At the PBEsol level, tetragonal Mo$_3$P (space group I-42m) shows a ΔE$_f$ of -0.4 eV/atom.
At the LDA level, orthorhombic MgZnO$_2$ (space group Pmn2$_1$) (remark: doubtful: it includes the strain energy of another functional's geometry) shows a ΔE$_f$ of -2.3 eV/atom.
According to PET-MAD-S 1.6 (machine-learned potential), monoclinic Sn$_5$Si$_7$ (space group Cm) has a ΔE$_f$ of 0.1 eV/atom.
At the r²SCAN+D3(BJ) level, SnCuO2 (space group P4mm) shows a ΔE$_f$ of -0.9 eV/atom.
According to PBE, hexagonal Nb$_2$MoN$_3$ (space group P-6m2) (remark: doubtful: it includes the strain energy of another functional's geometry) has a ΔE$_f$ of -0.9 eV/atom.
According to PET-OMat-S (machine-learned potential), trigonal VWSe$_2$Te$_2$ (space group P3m1) (remark: doubtful: it includes the strain energy of another functional's geometry) has a ΔE$_f$ of -0.4 eV/atom.
According to rSCAN, monoclinic CaZn$_3$O$_4$ (space group Cm) (remark: doubtful: it includes the strain energy of another functional's geometry) has a ΔE$_f$ of -2.0 eV/atom.
At the PET-OMAD-S (machine-learned potential) level, cubic SiIn (space group F-43m) shows a ΔE$_f$ of 0.5 eV/atom.
At the PET-OMat-S (machine-learned potential) level, GaAlBP3 (space group P63mc) (remark: doubtful: it includes the strain energy of another functional's geometry) shows a ΔE$_f$ of 0.1 eV/atom.
According to MACE-MPA-0 (machine-learned potential), hexagonal Sn$_3$Zr$_3$P$_5$N$_3$ (space group P-6) has a ΔE$_f$ of -0.2 eV/atom.
At the MACE-MPA-0 (machine-learned potential) level, tetragonal Ti$_2$RuFe (space group P4/mmm) shows a ΔE$_f$ of -0.6 eV/atom.
At the PET-OMAD-S (machine-learned potential) level, monoclinic In$_2$PAs (space group Pm) (Pm ordering, 56% unlike pairs) shows a ΔE$_f$ of -0.2 eV/atom.